Simulation summary

With r²SCAN, we obtain for the (101) facet of Fe₄Al₃Si in I4/mmm, No. 139 a surface energy σ of 1.60 J m-2.
Calculations on the (010) facet of In₅As₃S₃ in Pmm2, No. 25 with r²SCAN yield a surface energy σ of 0.55 J m-2.
With G0W0 from r2SCAN, we obtain for NiTeO4 in P21/c (start: r²SCAN) a fundamental gap from single-shot GW on top of r²SCAN of 2.23 eV, a G0W0/r2SCAN lowest spin-allowed direct bandgap of 2.23 eV, an energy separation between spin-up and spin-down conduction band edges from one-shot GW on r2SCAN of 0.00 eV and a quasiparticle spin splitting of the VB edge in r²SCAN-based G_0W_0 of 0.00 eV.
Calculations on CaNi3 in R-3m with r²SCAN yield a volume of 14.2 Å³ per atom.
Calculations on the (001) facet of ZrTaSb in I4/mmm, No. 139 with r²SCAN yield a surface energy σ of 1.01 J m-2.
With PBEsol, we obtain for LiLa₃Se₄ in Pm-3m, No. 221 a magnetization M of 0.00 μB per atom.
Calculations on the (112) facet of MnFeCo₆ in P4/mmm, No. 123 with r²SCAN yield a surface energy σ of 2.32 J m-2.
With r²SCAN, we obtain for Cs3Nd(PO4)2 in P21/m a volume of 17.1 Å³ per atom.